First-principles data

According to PBE0-D3(BJ)//ωB97X-D3(BJ), the electron-impact fragmentation of Ru(O2CH)3 gas into the positive ion Ru(O2CH)2⁺ and the negative ion O2CH⁻ (remark: not checked against measurements) has a thermochemical onset at 0 K of 8.32 eV.